Experimentally, AlLaO3 (R-3c) has a band gap of 5.6 eV (perovskite).
Task: estimate the DFT-LDA result for rhombohedral perovskite AlLaO3.
Answer: theoretical E_gap 3.89 eV

Task: estimate the HSE result for orthorhombic AlCuSiO4 (I2_12_12_1) (pressurized to 3 GPa).
Answer: theoretical E_gap 2.96 eV

Q: What does DFT-LDA give for trigonal ordered PtS0.5Se1.5 (P3m1)?
A: The D(E) averaged from about 0.4 eV below to about 0.4 eV above EF is 0.237 states/eV per atom.

Task: estimate the PET-OMat-S (machine-learned potential) result for tetragonal Co2RuTa (P4/mmm).
Answer: bulk modulus K 236 GPa